We ran rev-vdW-DF2 on the (001) facet of Ti-Pd compound Ti2Pd3 (Cmcm) (6.9-Å-thick slab) and found that its DOS within ~0.2 eV of EF is 1.034 states/eV per atom.

When the (100) surface of HfTiSi2 (Pmn21) (7.4 Å film) is calculated with AM05, the DOS within ~0.2 eV of EF is 0.585 states/eV per atom.

We ran DFT (PBE) on the (100) facet of TiMoSi2 (titanium molybdenum silicide) (Pmn21) (3.9-Å-thick slab) and found that its DOS within ~0.2 eV of EF is 0.877 states/eV per atom.

When the (100) facet of CoB (cobalt boride) (Pnma) (10.2-Å-thick slab) is calculated with DFT (PBE) (remark: doubtful), the DOS within ~0.2 eV of EF is 0.562 states/eV per atom.